DFT results

crystal & space group & system & functional & remark & result \\
\hline
monoclinic ZrO2 & P21/c & Pb on Zr's site & hybrid DFT (HSE06) & this charge state isn't settled & shortest Pb–O bond length, q = +2 2.08 Å; distance of the Pb atom from the lattice site, charge +2 0.22 Å; shortest Pb–O bond length, q = 0 2.11 Å; distance of the Pb atom from the lattice site, charge 0 0.04 Å; shortest Pb–O bond length, q = -2 2.26 Å; distance of the Pb atom from the lattice site, charge -2 0.11 Å \\
amorphous In-Ga mixed oxide with a molar In-to-Ga ratio of 2:1 & - & In atom (bonded to 5 O; 3.72 Å from the defect) at interstitial H (charge -1; as H on metal; nearest metals In at 1.8 Å, In at 2.2 Å, In at 2.5 Å, In at 3.0 Å and In at 3.2 Å) & DFT (r2SCAN) & such values missed their lab check, which had only other elements; a learned potential made the glass; usually not the lowest form at this charge; includes a lasting rearrangement of the glass & ¹¹⁵In NQCC (C_Q) -210 MHz; EFG asymmetry parameter η 0.69 \\
interstitially incorporated In in amorphous Si$_{2}$N$_{2}$O & - & charge state +1, E$_{F}$ at midgap, averaged over the lowest-energy site of each cell & PBEsol on r²SCAN geometries & not checked against measurements; a learned potential made the glass & formation energy in the In-rich limit (bulk In reference) 1.19 eV; E$_{sol}$ (ref. free In atom) -1.53 eV \\
bare (001) surface of C54-TiSi$_{2}$ & - & surface Ti atom (bonded to 8 Si, and to O of the adsorbate; 0.1 Å above the adsorbate-free surface's top heavy atom; one of 2 alike) beside reacted MoO2Cl2 (split into ClMoO2 (on Si and Ti) and Cl (on Ti)), adsorbate coverage of 0.64 per nm² & r²SCAN ΔSCF on r²SCAN+rVV10 geometries & its lab check passed, but had no case like this; the thin slab distorts; the surface is metastable, as it has a lower form; other products may be lower & Ti 2p3/2 BE shift from the substrate signal 0.86 eV; ΔBE_initial(Ti 2p3/2) vs. substrate peak 1.04 eV; screening component of the substrate-referenced titanium 2p3/2 binding-energy shift -0.18 eV \\
superlattice of alternating (001) layers of rock-salt MgO and BeO & - & 4 and 2 cation planes in turn, stress-free, space group Pmn21, pseudocubic axes a ≤ b, single domain at 0 K and fixed strain & r²SCAN+rVV10 with PBEsol's Born charges and ε∞ & not checked against measurements; the rock-salt cell is probably only metastable; r2SCAN+rVV10 misses the rise in permittivity seen in real (Be,Mg)O films & mean static relative permittivity 10.9; zero-frequency relative permittivity along the layer normal 12.0; zero-frequency relative permittivity along a 10.4; static dielectric constant along b 10.4; total (ionic + electronic) dielectric constant in the c direction 12.0 \\
Ta(HCl)(NH)* dissociation into Ta(NH)* + HCl* on the nitrogen-terminated (10$\bar{1}$1) surface of ε-TaN & - & - & harmonic transition-state theory on RPBE//rev-vdW-DF2 & a lower path, on which other bonds change too, may exist; a reactant or product has no intact minimum; further bonds break past the saddle & log10 of the forward rate coefficient in s⁻¹ at 200 °C 8.1; log10 of the forward rate coefficient in s⁻¹ at 300 °C 9.0; log10 of the forward rate coefficient in s⁻¹ at 400 °C 9.6 \\
3C-SiC:Ga (F-43m, 0.926% of C sites, [Ga] = 4.5×10²⁰ cm⁻³) & - & neutral dopants in a periodic supercell, undoped r2SCAN lattice parameters, without SOC & DFT (r2SCAN) & not checked against measurements & change in energy on doping of the lowest minority-spin level arising from the splitting of the conduction band edge -0.031 eV; spectral weight of the lowest level of the split conduction band edge (minority spin) 33 %; shift of the second-lowest minority-spin CBM-derived level upon doping 0.035 eV; spectral weight of the 2nd-lowest sublevel of the split CB edge for minority spin 66 % \\
gas-phase reaction GaCl2(NHiPr) → GaHCl2 + HN=CMe2 & - & - & ωB97M-V//PBE0-D3(BJ) & not checked against measurements & single-step barrier height in enthalpy at 298 K 144.7 kJ/mol; Gibbs activation energy of the one-step reaction at 298 K and 1 bar 148 kJ/mol; Gibbs activation energy of the one-step reaction at 500 K and 1 bar 150 kJ/mol; Gibbs activation energy of the one-step reaction at 700 K and 1 bar 150 kJ/mol \\
interstitial hydrogen in amorphous indium zinc oxide (In:Zn = 1:2) & - & - & DFT (r2SCAN) & a learned potential made the glass; the activation energy is too high, to judge by measurements & standard deviation across samples of the long-range diffusion barrier starting from the lowest-energy site, charge +1 0.14 eV \\
a-Si$_{3}$N$_{4}$ with 4.3 NH$_{2}$/nm² and 4.3 NH/nm² & - & Cl atom (bonded to Si; accepting an H bond from N; one of 2 alike) of intact adsorbed SiCl4, adsorbate coverage of 0.86 per nm² & PBEsol ΔSCF on r²SCAN+rVV10 geometries & its lab check passed, but had no case like this; one small patch, and a learned potential made the glass; the surface is metastable, as it has a lower form; a bond of the surface opens & Cl 2p3/2 XPS peak position on a binding-energy scale zeroed at the adsorbate-free surface's vacuum level and calibrated with one measured line 203.29 eV \\
crystalline SiGe (F-43m) containing 6.25 C_Si impurities per hundred Si sites (1.5×10²¹ cm⁻³) & - & ordered alloy, periodic dopants in charge state q = 0, undoped lattice parameters from r2SCAN, w/o SOC & TASK on r²SCAN geometries & not checked against measurements & undoped-host L-valley offset E$_{L}$ − E$_{c}$ 0.541 eV \\
a-InGaZnO (In:Ga:Zn = 3:1:2) with one O atom replaced by N & - & on a fourfold-coordinated O site with In neighbors at 2.10, 2.18, 2.21 and 2.27 Å in the defect-free host & DD-PBE0 & a learned potential made the glass; not checked against measurements, and a related check on crystals missed; one site in one model; includes a lasting rearrangement of the glass & E$_{CBM}$ - E(+1/−1) 1.01 eV; E(+1/−1) - E$_{VBM}$ 2.01 eV \\